Simulation summary

4H-SiC(0001) fully terminated by OH on the top-layer Si atoms, one per atom, reaction O-H* + ZnEt2 → O-ZnEt* + C2H6 (first ligand exchange), 0.98 nm² cell
functional: HSE06-D3(BJ)//r²SCAN+rVV10 with a CCSD(T) cluster correction
remark: not checked against measurements; on the hexagonally stacked one of this polytype's two terraces
adsorption energy before reaction (negative if bound): -0.56 eV
reaction energy (from the separated reactants to the separated products): -1.91 eV
reaction energy (from the separated reactants to the adsorbed products, before desorption): -2.18 eV
desorption energy of the gaseous product: 0.27 eV

atomic N adsorbed on β-Si3N4(0001) with 6.0 Cl and 6.0 NH per nm², coverage 0.67 per nm², reacted: NCl (with Cl from the surface, on Si)
functional: RPBE-D3//r²SCAN+rVV10
remark: not checked against measurements; other products may be lower
reactive adsorption energy from the gas (negative if exothermic): -1.84 eV